α-quartz SiO<sub>2</sub>, chromium on the silicon site (Cr<sub>Si</sub>), charge +1, spin 1/2, about C2 symmetry, nucleus: O with 2 Si at 1.60 to 1.63 Å, 3.5 Å from the atom with the most spin, mean of 2 alike | hybrid DFT (HSE06) | isotropic ¹⁷O HFCC -1.02 MHz | axial component of the ¹⁷O hyperfine tensor, (A∥ − A<sub>iso</sub>)/2 -0.44 MHz | ¹⁷O nuclear quadrupole coupling e²Qq/h -5.46 MHz | nuclear quadrupole coupling asymmetry η 0.11 | net unpaired spin inside the atomic Voronoi polyhedron 0.001 electrons | site-projected net spin of p character (PAW sphere) 0.001 electrons
monoclinic HfO<sub>2</sub>, molybdenum interstitial (Mo<sub>i</sub>), charge +2, spin 1, about Ci symmetry, nucleus: O with 4 Hf at 2.16 to 2.30 Å, 3.12 Å from the atom with the most spin, mean of 2 alike | hybrid DFT (HSE06) (remark: the ground state is unsure) | isotropic ¹⁷O HFCC -3.32 MHz | axial component of the ¹⁷O hyperfine tensor, (A∥ − A<sub>iso</sub>)/2 -1.55 MHz | ¹⁷O nuclear quadrupole coupling e²Qq/h -0.80 MHz | nuclear quadrupole coupling asymmetry η 0.86 | net unpaired spin inside the atomic Voronoi polyhedron 0.022 electrons | atomic s spin population ρ<sub>s</sub> (PAW sphere) 0.001 electrons
alpha-Al<sub>2</sub>O<sub>3</sub>, copper on the aluminum site (Cu<sub>Al</sub>), charge 0, spin 1, about C3 symmetry, nucleus: O with 3 Al at 1.84 to 1.95 Å and 1 Cu at 1.93 Å, 1.93 Å from the atom with the most spin, mean of 3 alike | DD-PBE0 on HSE06 geometries | isotropic ¹⁷O HFCC -28.4 MHz | axial component of the ¹⁷O hyperfine tensor, (A∥ − A<sub>iso</sub>)/2 -12.7 MHz | ¹⁷O nuclear quadrupole coupling e²Qq/h -3.56 MHz | net unpaired spin inside the atomic Voronoi polyhedron 0.133 electrons